tetragonal YSi2 (001)/orthorhombic YScO3 (001) interface; r2SCAN+rVV10; shortest interatomic distance across the interface: 1.73 Å; interface dipole potential: 1.68 eV
cubic PdGa (110)/monoclinic La2SiO5 (100) interface; r2SCAN+rVV10; shortest interatomic distance across the interface: 1.93 Å; interface dipole potential: 2.30 eV
monoclinic La2SiO5 (100)/HfO2 (010) (Pbca) interface; r2SCAN+rVV10; work of separation: 1.89 J/m²; shortest interatomic distance across the interface: 2.07 Å; interface dipole potential: -2.62 eV
SnSb2Te4/Bi2Se3 vdW heterojunction; r2SCAN+rVV10 (remark: unreliable, as it has next to no gap); Eb: 15.95 meV/Å^2; vertical distance between the layers: 3.404 Å; interface dipole energy: -0.70 eV